Simulation summary

In4TeSeS2 [P3m1, #156], bismuth-for-selenium substitution, sublattice concentration 1/4
functional: PBE+D3(BJ)
a: 4.054 Å
cell parameter along the c axis: 16.69 Å
average of the 3 shortest interatomic distances from the doping site: 2.890 Å
relative change in volume per atom: 1.085 %

Be2Zn4TeS2Se3 [Cm]
functional: PBEsol
remark: doubtful
hole effective mass (harmonic mean over directions): 0.325 m_0

ordered W0.5Mo0.5N [Pnnm, #58], (100) surface plane, film thickness 7.4 Å
functional: PBE
near-Fermi-level density of states (DOS, window half-width ≈ 0.2 eV): 0.428 states/eV per atom

HfTa2Si6 [C222], (001) surface, 6.6 Å film
functional: SevenNet-0 (machine-learned potential)
E_surf: 1.66 J/m^2

Au3PS3 [R3c]
functional: HSE06@PBE
calculated bandgap: 2.29 eV

WGeSi [Cmcm, #63], (001) surface plane, film thickness 9.3 Å
functional: PBE
vacuum work function: 4.40 eV

CoNiCu2 [Pmmm, #47], (110) surface plane, film thickness 6.1 Å
functional: MACE-MPA-0 (machine-learned potential)
E_surf: 1.57 J/m^2

α-Ga4GeO8, neutral gallium vacancy defect (6-fold site), 26-site supercell
functional: PBE
total magnetization of the cell: 3 μB
highest spin magnetic moment among all atomic sites: 0.564 μB